DFT results

1. YCd2ZnP3 (P63/mmc): GGA-PBEsol theoretical density 5.25 g/cc, energy relative to the most stable decomposition products 37 meV per atom
2. ClCrGaO₄V (P1̄, No. 2): r²SCAN+U theoretical density 4.34 g/cc, energy relative to the most stable decomposition products 42 meV per atom
3. Na2SnSCl2 (Imm2): r²SCAN+rVV10 theoretical density 3.15 g/cc, energy relative to the most stable decomposition products 98 meV per atom, atomisation energy per atom 3.41 eV per atom
4. Be2B2O5 (Cmc21): r²SCAN theoretical density 3.09 g/cc, energy relative to the most stable decomposition products 71 meV per atom, atomisation energy per atom 6.49 eV per atom
5. S₄SeZn₅ (I4̄m2, No. 119): r²SCAN theoretical density 4.39 g/cc, energy relative to the most stable decomposition products 6 meV per atom, atomisation energy per atom 3.11 eV per atom
6. Cs₂HgSiTe₄ (Fddd, No. 70): r²SCAN+rVV10 theoretical density 5.18 g/cc, energy relative to the most stable decomposition products -2 meV per atom, atomisation energy per atom 2.83 eV per atom
7. BeCu₂Re₆S₈Te₃ (C2/c, No. 15): r²SCAN theoretical density 6.92 g/cc, atomisation energy per atom 4.83 eV per atom
8. C₃Cl₂Hf₂Zr₂ (P3̄m1, No. 164): r²SCAN+D4 theoretical density 7.59 g/cc, energy relative to the most stable decomposition products 23 meV per atom, Fermi-level density of states 0.16 per eV per atom
9. Ca2SnGeO6 (R3): r²SCAN theoretical density 4.90 g/cc, energy relative to the most stable decomposition products 67 meV per atom, atomisation energy per atom 5.29 eV per atom
10. Mg₄S₇Sb₂ (P1̄, No. 2), no spin: r²SCAN+rVV10 theoretical density 3.58 g/cc, atomisation energy per atom 3.76 eV per atom
11. C₂Sc₂V (P3̄m1, No. 164): r²SCAN theoretical density 4.09 g/cc, energy relative to the most stable decomposition products 86 meV per atom, atomisation energy per atom 6.15 eV per atom, Fermi-level density of states 0.51 per eV per atom
12. LiMg2Cu3 (P63/mmc): r²SCAN theoretical density 4.73 g/cc, energy relative to the most stable decomposition products 0 meV per atom, atomisation energy per atom 2.88 eV per atom, Fermi-level density of states 0.28 per eV per atom
13. C₂ScY₂ (P3̄m1, No. 164): r²SCAN+D4 theoretical density 4.25 g/cc, energy relative to the most stable decomposition products 69 meV per atom, Fermi-level density of states 0.30 per eV per atom
14. TaNbSi4P8 (Pm): r²SCAN+D4 theoretical density 3.90 g/cc, energy relative to the most stable decomposition products 53 meV per atom, Fermi-level density of states 0.12 per eV per atom
15. HfTaWB2 (P4/mbm): r²SCAN theoretical density 14.77 g/cc, energy relative to the most stable decomposition products 24 meV per atom, atomisation energy per atom 7.63 eV per atom, Fermi-level density of states 0.23 per eV per atom
16. HoNb₃O₆ (P6₃22, No. 182): r²SCAN theoretical density 7.08 g/cc, energy relative to the most stable decomposition products -25 meV per atom
17. Al₉Co₂ (P2₁/c, No. 14): r²SCAN theoretical density 3.71 g/cc, energy relative to the most stable decomposition products -17 meV per atom, atomisation energy per atom 4.08 eV per atom, Fermi-level density of states 0.23 per eV per atom [experimental value: density = 3.572 g/cm³ (X-ray), cohesive energy = 3.88 eV per atom (derived from measured elemental cohesive energies and formation heat)]
18. Cs₂Mg₈Te₉ (Pm3̄m, No. 221): r²SCAN+rVV10 theoretical density 3.97 g/cc, energy relative to the most stable decomposition products 52 meV per atom, atomisation energy per atom 3.10 eV per atom
19. AgAl₄K₃O₈ (P2₁2₁2₁, No. 19): r²SCAN+rVV10 theoretical density 3.52 g/cc, energy relative to the most stable decomposition products 36 meV per atom, atomisation energy per atom 5.39 eV per atom
20. AuO₃V (Fmmm, No. 69): r²SCAN theoretical density 6.34 g/cc, energy relative to the most stable decomposition products 73 meV per atom, atomisation energy per atom 5.01 eV per atom, Fermi-level density of states 0.05 per eV per atom
21. InS₃Zr (P3̄m1, No. 164): rev-vdW-DF2 theoretical density 4.19 g/cc, energy relative to the most stable decomposition products 25 meV per atom
22. Be₃Ce₃Cr₂O₁₂ (Ia3̄d, No. 230): r²SCAN+U theoretical density 5.85 g/cc, energy relative to the most stable decomposition products 89 meV per atom
23. BaP₄Pr₅ (R3̄m, No. 166): r²SCAN+rVV10 theoretical density 5.05 g/cc, energy relative to the most stable decomposition products 41 meV per atom, Fermi-level density of states 0.51 per eV per atom
24. CuCl₂ (copper(II) chloride) (Pbam, No. 55): r²SCAN+rVV10 theoretical density 3.45 g/cc, energy relative to the most stable decomposition products 18 meV per atom, atomisation energy per atom 3.04 eV per atom [experimental value: CuCl2 (C2/m): cohesive energy = 192.4 kcal/mol (298 K); CuCl2 (tolbachite, C2/m): density = 3.4 g/cm³]
25. CuOTl (I4̄m2, No. 119): r²SCAN+U theoretical density 8.23 g/cc, energy relative to the most stable decomposition products 8 meV per atom
26. chalcopyrite BeGeP₂: r²SCAN theoretical density 3.41 g/cc, energy relative to the most stable decomposition products -41 meV per atom, atomisation energy per atom 3.95 eV per atom
27. CuRbSe₄ (P2₁2₁2₁, No. 19): r²SCAN+rVV10 theoretical density 4.85 g/cc, energy relative to the most stable decomposition products -5 meV per atom, atomisation energy per atom 3.12 eV per atom
28. TeSe (P3221): r²SCAN+D4 theoretical density 5.54 g/cc, energy relative to the most stable decomposition products 0 meV per atom
29. C₆LaO (P3̄m1, No. 164): r²SCAN theoretical density 4.26 g/cc, energy relative to the most stable decomposition products 15 meV per atom, atomisation energy per atom 7.35 eV per atom, Fermi-level density of states 0.28 per eV per atom
30. Co₄Ge₂MnTi (I4₁/amd, No. 141): r²SCAN theoretical density 8.45 g/cc, energy relative to the most stable decomposition products -5 meV per atom, atomisation energy per atom 4.71 eV per atom, Fermi-level density of states 0.14 per eV per atom
31. F₆MoW (R3̄, No. 148): r²SCAN+U+rVV10 theoretical density 6.01 g/cc, energy relative to the most stable decomposition products -1 meV per atom
32. Sr3YO4 (Pm-3m): r²SCAN theoretical density 5.37 g/cc, energy relative to the most stable decomposition products 167 meV per atom, atomisation energy per atom 5.52 eV per atom, Fermi-level density of states 0.21 per eV per atom